compound  space group  case  theory  remark  result
MnS  R-3m  Cd substituting for Mn, 1 in 14  PBE  -  lattice constant a 3.664 Å; lattice constant c 8.891 Å; mean distance from the doped site to its 6 nearest neighbours 2.673 Å; change in volume per atom 1.829 %
Zr4CN3  P4/mmm  neutral Zr vacancy (site 3 of 3), under +2.4% of biaxial strain in the (001) plane, 32-atom cell, from the pure elements  LDA  doubtful  formation energy 5.49 eV